Calculated properties

Crystal; Space group; Case; Functional; Remark; Result
rhombohedral In₂Ga₂PAs₃; R3m; biaxially strained by +3% in the (101̄0) plane; r2SCAN; -; "total energy per atom referenced to zero strain 17.71 meV/atom; average in-plane stress (σ_xx + σ_yy)/2 (tensile > 0) 3.642 GPa"
tetragonal Ta₃Tl; P4/mmm; under an applied pressure of 4.5 GPa; GW (G₀W₀@PBEsol); -; computed bandgap 0.00 eV
monoclinic Na₂MgZrSe₄; P2/m; biaxially strained by +0.5% in the (010) plane; PBEsol; doubtful; static dielectric constant κ 42.5
tetragonal aluminium phosphide; P4₂/mnm; -; PET-OMat-S (machine-learned potential); -; lowest ω_opt(Γ) (< 0 if imaginary) 51.08 1/cm
Zn4Al3GaP4O4; P1; -; PBEsol; doubtful; static dielectric constant κ 13.0
rhombohedral Sn₃SbO₄F₃; R3; -; B1WC; -; computed lowest direct bandgap 3.997 eV
BeCdO2; I-42d; at 3 GPa; PBEsol; -; static dielectric constant κ 11.5
orthorhombic Hf₂TaN₃; Immm; -; PBEsol; without LO-TO splitting; highest-frequency Γ mode without LO–TO splitting 566 1/cm
Sc3As2S; Immm; -3% biaxial strain in the (100) plane, other dimensions held; HSE06; doubtful: the average over energy may be far from the value at the Fermi level itself, and can even change the other way; N(E) within ~0.2 eV of E_F 0.212 states/eV per atom
Pb4SSe2Te; P4/mmm; -; PBEsol; -; mean atomic volume 29.1 Å3/atom
trigonal LaZn₂Ge₂; P3̄m1; -; PBEsol; -; "N(E) within ~0.2 eV of E_F 0.475 states/eV per atom; intraband plasma frequency ω_p (isotropic average) 4.894 eV; ħω_p,ab 4.768 eV; Drude plasma energy ħω_p along the c axis 5.137 eV; directionally averaged resistivity–mean free path product 13.84 10⁻¹⁶ Ω m²; ρλ figure of merit for basal-plane transport 14.49 10⁻¹⁶ Ω m²"
6H-Ba₄Ta₂O₉; P6₃/m; -; r2SCAN+D3(BJ)-ATM; without LO-TO splitting; highest-frequency Γ mode without LO–TO splitting 809 1/cm
Ca2Rh3As; R-3m; +1% biaxial strain in the (0001) plane, other dimensions held; mBEEF; -; computed bandgap 0.00 eV
orthorhombic BaCu₂HfS₄; I222; -2.4% uniaxial deformation along [100]; evGW0@r2SCAN; -; computed bandgap 2.25 eV
trigonal bismuth sulfide bromide; P3m1; -; rVV10; -; lowest ω_opt(Γ) (< 0 if imaginary) 72.50 1/cm
trigonal CaMg₂Te₃; P3̄m1; -; r2SCAN; -; "calculated density 4.613 g/cm3; average nearest-neighbor distance 3.014 angstrom; a 4.303 angstrom; lattice constant c 10.59 angstrom; mean Te-site bond distance (CN = 6) 3.049 angstrom"
Ca4CdCuO6; C2/m; -; HSE06; -; "polycrystalline shear modulus in the Voigt-Reuss-Hill approximation 47.83 GPa; polycrystalline Young's modulus (Hill) 125.3 GPa; maximum zone-centre phonon frequency ω_max of the modelled cell 716.6 1/cm; max. atomic spin moment m_s 0.661 μ_B; VRH Poisson's ratio 0.310; polycrystalline longitudinal sound velocity 6.233 km/s"
tetragonal MoRh₂Al; P4/mmm; -; LDA; -; mean atomic volume 13.4 Å3/atom
tetragonal Li₂IBr; I4̄2d; -; r2SCAN; -; "average ε_∞ 2.873; n_∞ (orientational average) 1.695; optical anisotropy Δn (n_e − n_o) 0.003"
RuAl2; Fddd; +1% biaxial strain in the (100) plane; PBEsol; -; lowest ω_opt(Γ) (< 0 if imaginary) 133.2 1/cm
trigonal Cd₆Se₃Te₂S; P31m; -; r2SCAN; -; "harmonic average of the effective mass of holes over crystal directions 0.288 m0; maximum zone-centre phonon frequency ω_max of the modelled cell 265.3 1/cm; enthalpy of mixing ΔH_mix from the P3m1 end members Cd₂SeTe and Cd₂SeS -3.800 meV/atom"
orthorhombic Pd₅Zn; Cmmm; -; r2SCAN+rVV10; -; N(E) within ~0.2 eV of E_F 0.973 states/eV per atom
cubic BNbO₄; F4̄3m; -; r2SCAN; without LO-TO splitting; highest-frequency Γ mode without LO–TO splitting 1135 1/cm
KSrBi; F-43m; -; vdW-DF2; doubtful; harmonic average of the effective mass of holes over crystal directions 1.059 m0